With r2SCAN, we obtain for BaPd₆Sn₄ (P-6m2) a G of 23.9 GPa, an elastic modulus (E) of 66.9 GPa, a Poisson ratio of 0.40, a ρ_calc of 9.37 g/cm3, an incompressibility K of 108 GPa and a universal elastic anisotropy index of 0.28. Calculations on VTc (Pm-3m) with r2SCAN yield a G of 137 GPa, an elastic modulus (E) of 352 GPa, a Poisson ratio of 0.29, a ρ_calc of 9.10 g/cm3, an incompressibility K of 273 GPa and a universal elastic anisotropy index of 0.41. Calculations on SrAu2S4 (I41/a) with r2SCAN yield a G of 20.7 GPa, an elastic modulus (E) of 55.6 GPa, a Poisson ratio of 0.34, a ρ_calc of 6.37 g/cm3, an incompressibility K of 53.9 GPa and a universal elastic anisotropy index of 2.7. With r2SCAN, we obtain for YBiO₂Se (P2₁/m) a G of 30.5 GPa, an elastic modulus (E) of 81.9 GPa, a Poisson ratio of 0.34, a ρ_calc of 7.02 g/cm3, an incompressibility K of 86.3 GPa and a universal elastic anisotropy index of 3.9. Calculations on Ag₂Bi (Fd-3m) with r2SCAN yield a G of 21.1 GPa, an elastic modulus (E) of 58.3 GPa, a Poisson ratio of 0.38, a ρ_calc of 10.8 g/cm3, an incompressibility K of 80.5 GPa and a universal elastic anisotropy index of 0.18. Calculations on Ca₅Sn₂N₆ (C2/m) with r2SCAN yield a G of 40.3 GPa, an elastic modulus (E) of 104 GPa, a Poisson ratio of 0.29, a ρ_calc of 4.03 g/cm3, an incompressibility K of 80.4 GPa and a universal elastic anisotropy index of 0.72. With r2SCAN+rVV10, we obtain for HgSb₂ (P-3m1) a G of 17.0 GPa, an elastic modulus (E) of 43.6 GPa, a Poisson ratio of 0.28, a ρ_calc of 8.61 g/cm3, an incompressibility K of 32.7 GPa and a universal elastic anisotropy index of 2.6. Calculations on FeNi₃Ga₂ (P-3m1) with r2SCAN yield a G of 36.6 GPa, an elastic modulus (E) of 103 GPa, a Poisson ratio of 0.41, a ρ_calc of 8.77 g/cm3, an incompressibility K of 182 GPa and a universal elastic anisotropy index of 77. Calculations on MgGa2TeS6 (C2/c) with r2SCAN yield a G of 27.0 GPa, an elastic modulus (E) of 68.9 GPa, a Poisson ratio of 0.28, a ρ_calc of 3.69 g/cm3, an incompressibility K of 50.7 GPa and a universal elastic anisotropy index of 0.23. Calculations on TaNiRhIr (Pmmm) with r2SCAN yield a G of 149 GPa, an elastic modulus (E) of 381 GPa, a Poisson ratio of 0.28, a ρ_calc of 16 g/cm3, an incompressibility K of 284 GPa and a universal elastic anisotropy index of 0.38. Calculations on Ca₈AgN₄ (I4/m) with r2SCAN yield a G of 23.0 GPa, an elastic modulus (E) of 59.9 GPa, a Poisson ratio of 0.30, a ρ_calc of 2.88 g/cm3, an incompressibility K of 49.2 GPa and a universal elastic anisotropy index of 1.7. Calculations on Nd₃Tl (Pm-3m) with r2SCAN yield a G of 24.8 GPa, an elastic modulus (E) of 61.9 GPa, a Poisson ratio of 0.25, a ρ_calc of 8.53 g/cm3, an incompressibility K of 41.0 GPa and a universal elastic anisotropy index of 0.15. Calculations on Sr2Ru2Ga2C (C2/m) with r2SCAN yield a G of 32.5 GPa, an elastic modulus (E) of 79.8 GPa, a Poisson ratio of 0.23, a ρ_calc of 6.04 g/cm3, an incompressibility K of 45.5 GPa and a universal elastic anisotropy index of 1.5. With r2SCAN, we obtain for Ni₅RhZn₆ (Cmmm) a G of 45.7 GPa, an elastic modulus (E) of 126 GPa, a Poisson ratio of 0.38, a ρ_calc of 9.19 g/cm3, an incompressibility K of 173 GPa and a universal elastic anisotropy index of 23. With r2SCAN, we obtain for SrY₂GeN₄ (Cmcm) a G of 87.0 GPa, an elastic modulus (E) of 215 GPa, a Poisson ratio of 0.24, a ρ_calc of 5.51 g/cm3, an incompressibility K of 136 GPa and a universal elastic anisotropy index of 0.21. Calculations on Rh3PtSn4 (Pm) with r2SCAN yield a G of 48.3 GPa, an elastic modulus (E) of 129 GPa, a Poisson ratio of 0.33, a ρ_calc of 10.7 g/cm3, an incompressibility K of 117 GPa and a universal elastic anisotropy index of 2.0. Calculations on Ca₄Pt₃Ag (R-3m) with r2SCAN yield a G of 29.7 GPa, an elastic modulus (E) of 77.8 GPa, a Poisson ratio of 0.31, a ρ_calc of 8.17 g/cm3, an incompressibility K of 68.3 GPa and a universal elastic anisotropy index of 0.06. Calculations on C₆H₁₅AgF₆N₃P (P-1) with r2SCAN+rVV10 yield a G of 7.5 GPa, an elastic modulus (E) of 20.0 GPa, a Poisson ratio of 0.33, a ρ_calc of 2.34 g/cm3, an incompressibility K of 18.3 GPa and a universal elastic anisotropy index of 0.45. With r2SCAN, we obtain for K₃Al₂(PO₄)₃ (Pna2₁) a G of 21.7 GPa, an elastic modulus (E) of 53.8 GPa, a Poisson ratio of 0.24, a ρ_calc of 2.44 g/cm3, an incompressibility K of 33.0 GPa and a universal elastic anisotropy index of 0.41. Calculations on ScTaCo₂ (P4/mmm) with r2SCAN yield a G of 81.0 GPa, an elastic modulus (E) of 206 GPa, a Poisson ratio of 0.27, a ρ_calc of 9.47 g/cm3, an incompressibility K of 148 GPa and a universal elastic anisotropy index of 0.05. Calculations on TiRhP (Pnma) with r2SCAN yield a G of 110 GPa, an elastic modulus (E) of 283 GPa, a Poisson ratio of 0.29, a ρ_calc of 7.36 g/cm3, an incompressibility K of 221 GPa and a universal elastic anisotropy index of 0.12. With r2SCAN, we obtain for Mg₂Pd₄Cu₃ (C2/m) a G of 44.7 GPa, an elastic modulus (E) of 121 GPa, a Poisson ratio of 0.35, a ρ_calc of 8.70 g/cm3, an incompressibility K of 135 GPa and a universal elastic anisotropy index of 1.8. Calculations on CeIr₂P₂ (P4/nmm) with r2SCAN yield a G of 93.6 GPa, an elastic modulus (E) of 241 GPa, a Poisson ratio of 0.29, a ρ_calc of 11.8 g/cm3, an incompressibility K of 189 GPa and a universal elastic anisotropy index of 0.07. With r2SCAN+rVV10, we obtain for Sr₄SbI₅ (C2/m) a G of 10.2 GPa, an elastic modulus (E) of 25.7 GPa, a Poisson ratio of 0.26, a ρ_calc of 4.24 g/cm3, an incompressibility K of 17.2 GPa and a universal elastic anisotropy index of 1.4.